- a-In–Ga–Zn–O with cation ratio In:Ga:Zn = 2:2:1, In atom (bonded to 6 O; to 5 O without the defect; 2.70 Å from the defect) at interstitial H (charge +1; as a hydroxyl; nearest metals Ga at 2.4 Å, Zn at 2.6 Å, In at 2.7 Å, Ga at 2.8 Å and In at 2.9 Å): r²SCAN (remark: such values missed their lab check, which had only other elements; a learned potential made the glass) ¹¹⁵In quadrupolar coupling constant C_Q -363 MHz, electric field gradient asymmetry parameter 0.26
- amorphous In-Zn-O with In:Zn = 5:1, In atom (bonded to 6 O; 3.89 Å from the defect) at an O vacancy holding two H (charge 0; as two H on metals; the missing O was bonded to 4 In and 1 Zn; nearest metals Zn at 1.7 Å, In at 2.4 Å, In at 2.6 Å, In at 2.7 Å and In at 2.7 Å): LAK on r2SCAN geometries (remark: such values missed their lab check, which had only other elements; a learned potential made the glass) ¹¹⁵In quadrupolar coupling constant C_Q 202 MHz
- amorphous In-Ga-O with In:Ga = 1:5, In atom (bonded to 6 O at 2.12 to 2.26 Å), defect-free, quenched sample 2: r2SCAN with semicore states (remark: such values missed their lab check, which had only other elements; a learned potential made the glass; the sign means little, as η is near 1) ¹¹⁵In quadrupolar coupling constant C_Q -108 MHz
- low-density a-InGaZnO₄ (ρ = 4.75 g/cm³), In atom (bonded to 4 O; to 5 O without the defect; 3.73 Å from the defect) at an O vacancy holding two H (charge +2; as one H on metal and a hydroxyl; the missing O was bonded to 1 In, 1 Ga and 1 Zn; nearest metals Ga at 1.8 Å, In at 2.1 Å, Zn at 2.6 Å, Ga at 3.1 Å and Zn at 3.8 Å): LAK on r2SCAN geometries (remark: such values missed their lab check, which had only other elements; a learned potential made the glass; the sign means little, as η is near 1) ¹¹⁵In quadrupolar coupling constant C_Q -292 MHz
- amorphous In-Zn oxide (In:Zn = 1:1), In atom (bonded to 6 O; 2.81 Å from the defect) at interstitial H (charge -1; as a hydroxyl; nearest metals In at 2.3 Å, In at 2.7 Å, Zn at 2.8 Å, In at 2.8 Å and Zn at 3.0 Å): HSE06 on r2SCAN geometries (remark: such values missed their lab check, which had only other elements; a learned potential made the glass; it may ionize in a larger cell; metals trap two of the electrons, and in HSE06 such forms are almost never as stable as charge +1; includes a lasting rearrangement of the glass) ¹¹⁵In quadrupolar coupling constant C_Q 204 MHz
- a-In–Ga–Zn–O with cation ratio In:Ga:Zn = 4:1:1, In atom (with a share of the trapped electrons; neighbours O at 2.13, 2.18 and 2.21 Å; nearest metal In at 2.74 Å; 2.69 Å from the defect) at interstitial H (charge -1; as a hydroxyl; nearest metals Ga at 2.5 Å, In at 2.6 Å, In at 2.7 Å, Ga at 2.8 Å and In at 3.1 Å): r²SCAN (remark: such values missed their lab check, which had only other elements; a learned potential made the glass; metals trap two of the electrons, and in HSE06 such forms are almost never as stable as charge +1; includes a lasting rearrangement of the glass) ¹¹⁵In quadrupolar coupling constant C_Q 365 MHz, electric field gradient asymmetry parameter 0.37
- a-In–Ga–Zn–O with cation ratio In:Ga:Zn = 1:1:2, In atom (with a share of the trapped electrons; neighbours O at 2.10, 2.15, 2.19 and 2.31 Å; nearest metal In at 2.80 Å; 2.64 Å from the defect) at interstitial H (charge -1; as a hydroxyl; nearest metals Ga at 2.4 Å, In at 2.6 Å, Zn at 2.9 Å, Ga at 3.1 Å and Ga at 3.3 Å): r²SCAN (remark: such values missed their lab check, which had only other elements; a learned potential made the glass; metals trap two of the electrons, and in HSE06 such forms are almost never as stable as charge +1; includes a lasting rearrangement of the glass) ¹¹⁵In quadrupolar coupling constant C_Q -187 MHz, electric field gradient asymmetry parameter 0.85
- a-In–Ga–Zn–O with cation ratio In:Ga:Zn = 5:1:3, In atom (bonded to 5 O; 3.16 Å from the defect) at interstitial H (charge -1; as a hydroxyl; nearest metals Zn at 2.6 Å, In at 2.6 Å, Zn at 3.0 Å, In at 3.0 Å and In at 3.2 Å): LAK on r2SCAN geometries (remark: such values missed their lab check, which had only other elements; a learned potential made the glass; it may ionize in a larger cell; metals trap two of the electrons, and in HSE06 such forms are almost never as stable as charge +1; includes a lasting rearrangement of the glass) ¹¹⁵In quadrupolar coupling constant C_Q -173 MHz